First-principles data

r2SCAN predicts that Ca (space group Im-3m) has a resistivity at 300 K of a square wire 8 nm wide in r2SCAN, with any correction for spin-orbit coupling of 26.6 μΩ cm, a Drude lifetime of the electrons at 300 K in r2SCAN, with any correction for spin-orbit coupling of 22.7 fs, a phonon-limited resistivity at 77 K by Ziman's formula in r2SCAN, with any correction for spin-orbit coupling of 1.94 μΩ cm, a plasma energy in r2SCAN, with any correction for spin-orbit coupling of 4.88 eV, a rise of the phonon-limited resistivity with temperature at 300 K in r2SCAN, with any correction for spin-orbit coupling of 0.343 % per K and a ratio of the highest to the lowest resistivity by direction in r2SCAN, with any correction for spin-orbit coupling of 1.00.

r2SCAN predicts that orthorhombic As4 La5 S1 (space group Immm) has a resistivity at 300 K of a square wire 8 nm wide in r2SCAN, with any correction for spin-orbit coupling of 57.4 μΩ cm, a Drude lifetime of the electrons at 300 K in r2SCAN, with any correction for spin-orbit coupling of 19.9 fs, a phonon-limited resistivity at 77 K by Ziman's formula in r2SCAN, with any correction for spin-orbit coupling of 4.46 μΩ cm, a plasma energy in r2SCAN, with any correction for spin-orbit coupling of 2.93 eV, a rise of the phonon-limited resistivity with temperature at 300 K in r2SCAN, with any correction for spin-orbit coupling of 0.360 % per K and a ratio of the highest to the lowest resistivity by direction in r2SCAN, with any correction for spin-orbit coupling of 1.07.

r2SCAN predicts that rock-salt LaO has a resistivity at 300 K of a square wire 8 nm wide in r2SCAN, with any correction for spin-orbit coupling of 41.0 μΩ cm, a Drude lifetime of the electrons at 300 K in r2SCAN, with any correction for spin-orbit coupling of 3.4 fs, a phonon-limited resistivity at 77 K by Ziman's formula in r2SCAN, with any correction for spin-orbit coupling of 5.30 μΩ cm, a plasma energy in r2SCAN, with any correction for spin-orbit coupling of 6.67 eV, a rise of the phonon-limited resistivity with temperature at 300 K in r2SCAN, with any correction for spin-orbit coupling of 0.365 % per K and a ratio of the highest to the lowest resistivity by direction of 1.00.

r2SCAN predicts that orthorhombic As2 La1 Rh5 (space group Immm) has a resistivity at 300 K of a square wire 8 nm wide in r2SCAN, with any correction for spin-orbit coupling of 40.3 μΩ cm, a Drude lifetime of the electrons at 300 K in r2SCAN, with any correction for spin-orbit coupling of 10.6 fs, a phonon-limited resistivity at 77 K by Ziman's formula in r2SCAN, with any correction for spin-orbit coupling of 6.59 μΩ cm, a plasma energy in r2SCAN of 3.54 eV, a rise of the phonon-limited resistivity with temperature at 300 K in r2SCAN, with any correction for spin-orbit coupling of 0.354 % per K and a ratio of the highest to the lowest resistivity by direction in r2SCAN, with any correction for spin-orbit coupling of 2.14.

r2SCAN predicts that hexagonal In1 N2 Y3 (space group P63/mmc) has a resistivity at 300 K of a square wire 8 nm wide in r2SCAN, with any correction for spin-orbit coupling of 35.9 μΩ cm, a Drude lifetime of the electrons at 300 K in r2SCAN, with any correction for spin-orbit coupling of 9.2 fs, a phonon-limited resistivity at 77 K by Ziman's formula in r2SCAN, with any correction for spin-orbit coupling of 6.90 μΩ cm, a plasma energy in r2SCAN, with any correction for spin-orbit coupling of 3.89 eV, a rise of the phonon-limited resistivity with temperature at 300 K in r2SCAN, with any correction for spin-orbit coupling of 0.360 % per K and a ratio of the highest to the lowest resistivity by direction in r2SCAN, with any correction for spin-orbit coupling of 16.02.

r2SCAN predicts that cubic Ca5 Ge6 Pd6 (space group Im-3m) has a resistivity at 300 K of a square wire 8 nm wide in r2SCAN, with any correction for spin-orbit coupling of 51.7 μΩ cm, a Drude lifetime of the electrons at 300 K in r2SCAN, with any correction for spin-orbit coupling of 16.4 fs, a phonon-limited resistivity at 77 K by Ziman's formula in r2SCAN, with any correction for spin-orbit coupling of 3.24 μΩ cm, a plasma energy in r2SCAN, with any correction for spin-orbit coupling of 3.95 eV, a rise of the phonon-limited resistivity with temperature at 300 K in r2SCAN, with any correction for spin-orbit coupling of 0.357 % per K and a ratio of the highest to the lowest resistivity by direction in r2SCAN, with any correction for spin-orbit coupling of 1.00.

r2SCAN predicts that monoclinic Ag10 La1 Zn2 (space group C2/m) (spin-orbit: if heavy) has a resistivity at 300 K of a square wire 8 nm wide in r2SCAN, with any correction for spin-orbit coupling of 30.7 μΩ cm.

r2SCAN gives YC (space group C2/m) a resistivity at 300 K of a square wire 8 nm wide in r2SCAN, with any correction for spin-orbit coupling of 59.2 μΩ cm, a Drude lifetime of the electrons at 300 K in r2SCAN, with any correction for spin-orbit coupling of 8.8 fs, a phonon-limited resistivity at 77 K by Ziman's formula in r2SCAN, with any correction for spin-orbit coupling of 8.15 μΩ cm, a plasma energy in r2SCAN, with any correction for spin-orbit coupling of 3.05 eV, a rise of the phonon-limited resistivity with temperature at 300 K in r2SCAN, with any correction for spin-orbit coupling of 0.404 % per K and a ratio of the highest to the lowest resistivity by direction of 2.01.

r2SCAN gives orthorhombic Ag3 Sr2 (space group Cmcm) a resistivity at 300 K of a square wire 8 nm wide in r2SCAN, with any correction for spin-orbit coupling of 27.6 μΩ cm, a Drude lifetime of the electrons at 300 K in r2SCAN, with any correction for spin-orbit coupling of 16.8 fs, a phonon-limited resistivity at 77 K by Ziman's formula in r2SCAN, with any correction for spin-orbit coupling of 3.70 μΩ cm, a plasma energy in r2SCAN, with any correction for spin-orbit coupling of 4.21 eV, a rise of the phonon-limited resistivity with temperature at 300 K in r2SCAN, with any correction for spin-orbit coupling of 0.340 % per K and a ratio of the highest to the lowest resistivity by direction in r2SCAN, with any correction for spin-orbit coupling of 1.84.

r2SCAN predicts that monoclinic Mg1 S3 Sc2 (space group C2/m) (spin-orbit: if heavy) has a resistivity at 300 K of a square wire 8 nm wide in r2SCAN, with any correction for spin-orbit coupling of 62.7 μΩ cm.

r2SCAN gives rhombohedral N5 Sc8 (space group R-3m) a resistivity at 300 K of a square wire 8 nm wide in r2SCAN, with any correction for spin-orbit coupling of 36.6 μΩ cm, a Drude lifetime of the electrons at 300 K in r2SCAN, with any correction for spin-orbit coupling of 15.0 fs, a phonon-limited resistivity at 77 K by Ziman's formula in r2SCAN, with any correction for spin-orbit coupling of 1.99 μΩ cm, a plasma energy in r2SCAN, with any correction for spin-orbit coupling of 3.06 eV, a rise of the phonon-limited resistivity with temperature at 300 K in r2SCAN, with any correction for spin-orbit coupling of 0.451 % per K and a ratio of the highest to the lowest resistivity by direction in r2SCAN, with any correction for spin-orbit coupling of 9.85.

r2SCAN gives monoclinic O1 Sc3 Zr1 (space group C2/m) (spin-orbit: if heavy) a resistivity at 300 K of a square wire 8 nm wide in r2SCAN, with any correction for spin-orbit coupling of 116.6 μΩ cm.

r2SCAN gives orthorhombic As1 Sc5 Se4 (space group Immm) a resistivity at 300 K of a square wire 8 nm wide in r2SCAN, with any correction for spin-orbit coupling of 45.5 μΩ cm, a Drude lifetime of the electrons at 300 K in r2SCAN, with any correction for spin-orbit coupling of 5.0 fs, a phonon-limited resistivity at 77 K by Ziman's formula in r2SCAN, with any correction for spin-orbit coupling of 6.19 μΩ cm, a plasma energy in r2SCAN, with any correction for spin-orbit coupling of 5.20 eV, a rise of the phonon-limited resistivity with temperature at 300 K in r2SCAN, with any correction for spin-orbit coupling of 0.356 % per K and a ratio of the highest to the lowest resistivity by direction in r2SCAN, with any correction for spin-orbit coupling of 1.06.

r2SCAN gives tetragonal C1 N1 Zr4 (space group I41md) a resistivity at 300 K of a square wire 8 nm wide in r2SCAN, with any correction for spin-orbit coupling of 52.6 μΩ cm, a Drude lifetime of the electrons at 300 K in r2SCAN, with any correction for spin-orbit coupling of 10.5 fs, a phonon-limited resistivity at 77 K by Ziman's formula of 4.56 μΩ cm, a plasma energy in r2SCAN, with any correction for spin-orbit coupling of 3.30 eV, a rise of the phonon-limited resistivity with temperature at 300 K in r2SCAN, with any correction for spin-orbit coupling of 0.411 % per K and a ratio of the highest to the lowest resistivity by direction in r2SCAN, with any correction for spin-orbit coupling of 1.20.

r2SCAN gives C15 MgCu2 a resistivity at 300 K of a square wire 8 nm wide in r2SCAN, with any correction for spin-orbit coupling of 14.8 μΩ cm, a Drude lifetime of the electrons at 300 K in r2SCAN, with any correction for spin-orbit coupling of 17.5 fs, a phonon-limited resistivity at 77 K by Ziman's formula in r2SCAN, with any correction for spin-orbit coupling of 0.71 μΩ cm, a plasma energy in r2SCAN, with any correction for spin-orbit coupling of 7.74 eV, a rise of the phonon-limited resistivity with temperature at 300 K of 0.365 % per K and a ratio of the highest to the lowest resistivity by direction in r2SCAN, with any correction for spin-orbit coupling of 1.00.

r2SCAN predicts that orthorhombic C1 N2 Ti3 (space group Immm) has a resistivity at 300 K of a square wire 8 nm wide in r2SCAN, with any correction for spin-orbit coupling of 18.9 μΩ cm, a Drude lifetime of the electrons at 300 K of 8.08 fs, a phonon-limited resistivity at 77 K by Ziman's formula in r2SCAN, with any correction for spin-orbit coupling of 0.80 μΩ cm, a plasma energy in r2SCAN of 6.28 eV, a rise of the phonon-limited resistivity with temperature at 300 K in r2SCAN, with any correction for spin-orbit coupling of 0.479 % per K and a ratio of the highest to the lowest resistivity by direction in r2SCAN, with any correction for spin-orbit coupling of 1.39.

r2SCAN gives rhombohedral Li6 Mg1 (space group R-3) a resistivity at 300 K of a square wire 8 nm wide in r2SCAN, with any correction for spin-orbit coupling of 27.2 μΩ cm, a Drude lifetime of the electrons at 300 K of 8.6 fs, a phonon-limited resistivity at 77 K by Ziman's formula in r2SCAN, with any correction for spin-orbit coupling of 2.46 μΩ cm, a plasma energy in r2SCAN of 6.16 eV, a rise of the phonon-limited resistivity with temperature at 300 K in r2SCAN, with any correction for spin-orbit coupling of 0.365 % per K and a ratio of the highest to the lowest resistivity by direction in r2SCAN, with any correction for spin-orbit coupling of 1.11.

r2SCAN gives orthorhombic Rh2 V1 (space group Pnma) a resistivity at 300 K of a square wire 8 nm wide in r2SCAN, with any correction for spin-orbit coupling of 71.4 μΩ cm, a Drude lifetime of the electrons at 300 K in r2SCAN, with any correction for spin-orbit coupling of 7.3 fs, a phonon-limited resistivity at 77 K by Ziman's formula in r2SCAN, with any correction for spin-orbit coupling of 12.17 μΩ cm, a plasma energy in r2SCAN, with any correction for spin-orbit coupling of 2.97 eV, a rise of the phonon-limited resistivity with temperature at 300 K of 0.361 % per K and a ratio of the highest to the lowest resistivity by direction in r2SCAN, with any correction for spin-orbit coupling of 1.53.

r2SCAN gives tetragonal As2 Er1 Ni4 (space group P42/mnm) a resistivity at 300 K of a square wire 8 nm wide in r2SCAN, with any correction for spin-orbit coupling of 32.8 μΩ cm, a Drude lifetime of the electrons at 300 K in r2SCAN, with any correction for spin-orbit coupling of 15.2 fs, a phonon-limited resistivity at 77 K by Ziman's formula in r2SCAN, with any correction for spin-orbit coupling of 5.81 μΩ cm, a plasma energy in r2SCAN, with any correction for spin-orbit coupling of 2.90 eV, a rise of the phonon-limited resistivity with temperature at 300 K in r2SCAN, with any correction for spin-orbit coupling of 0.364 % per K and a ratio of the highest to the lowest resistivity by direction of 2.30.

r2SCAN predicts that tetragonal Ag2 Ca1 Ge2 (space group I4/mmm) has a resistivity at 300 K of a square wire 8 nm wide in r2SCAN, with any correction for spin-orbit coupling of 21.7 μΩ cm, a Drude lifetime of the electrons at 300 K in r2SCAN, with any correction for spin-orbit coupling of 14.4 fs, a phonon-limited resistivity at 77 K by Ziman's formula in r2SCAN, with any correction for spin-orbit coupling of 2.08 μΩ cm, a plasma energy in r2SCAN, with any correction for spin-orbit coupling of 5.40 eV, a rise of the phonon-limited resistivity with temperature at 300 K in r2SCAN, with any correction for spin-orbit coupling of 0.354 % per K and a ratio of the highest to the lowest resistivity by direction in r2SCAN, with any correction for spin-orbit coupling of 1.70.

r2SCAN gives tetragonal Al3 Ca1 Zn1 (space group I4mm) a resistivity at 300 K of a square wire 8 nm wide in r2SCAN, with any correction for spin-orbit coupling of 25.7 μΩ cm, a Drude lifetime of the electrons at 300 K in r2SCAN, with any correction for spin-orbit coupling of 20.0 fs, a phonon-limited resistivity at 77 K by Ziman's formula of 1.25 μΩ cm, a plasma energy in r2SCAN, with any correction for spin-orbit coupling of 4.80 eV, a rise of the phonon-limited resistivity with temperature at 300 K in r2SCAN, with any correction for spin-orbit coupling of 0.386 % per K and a ratio of the highest to the lowest resistivity by direction in r2SCAN, with any correction for spin-orbit coupling of 4.90.

r2SCAN predicts that orthorhombic La1 Pd5 (space group Cmmm) has a resistivity at 300 K of a square wire 8 nm wide in r2SCAN, with any correction for spin-orbit coupling of 35.6 μΩ cm, a Drude lifetime of the electrons at 300 K in r2SCAN, with any correction for spin-orbit coupling of 30.2 fs, a phonon-limited resistivity at 77 K by Ziman's formula in r2SCAN, with any correction for spin-orbit coupling of 2.23 μΩ cm, a plasma energy in r2SCAN, with any correction for spin-orbit coupling of 3.79 eV, a rise of the phonon-limited resistivity with temperature at 300 K in r2SCAN, with any correction for spin-orbit coupling of 0.347 % per K and a ratio of the highest to the lowest resistivity by direction of 1.11.

r2SCAN predicts that Mo3B2 (space group P4/mbm) has a resistivity at 300 K of a square wire 8 nm wide in r2SCAN, with any correction for spin-orbit coupling of 29.3 μΩ cm, a Drude lifetime of the electrons at 300 K of 6.75 fs, a phonon-limited resistivity at 77 K by Ziman's formula in r2SCAN, with any correction for spin-orbit coupling of 2.14 μΩ cm, a plasma energy in r2SCAN of 5.80 eV, a rise of the phonon-limited resistivity with temperature at 300 K in r2SCAN, with any correction for spin-orbit coupling of 0.406 % per K and a ratio of the highest to the lowest resistivity by direction in r2SCAN, with any correction for spin-orbit coupling of 1.46.

r2SCAN gives V2RuN (space group P63/mmc) a resistivity at 300 K of a square wire 8 nm wide in r2SCAN, with any correction for spin-orbit coupling of 36.2 μΩ cm, a Drude lifetime of the electrons at 300 K in r2SCAN, with any correction for spin-orbit coupling of 8.5 fs, a phonon-limited resistivity at 77 K by Ziman's formula in r2SCAN, with any correction for spin-orbit coupling of 2.84 μΩ cm, a plasma energy in r2SCAN, with any correction for spin-orbit coupling of 4.54 eV, a rise of the phonon-limited resistivity with temperature at 300 K in r2SCAN, with any correction for spin-orbit coupling of 0.399 % per K and a ratio of the highest to the lowest resistivity by direction in r2SCAN, with any correction for spin-orbit coupling of 1.11.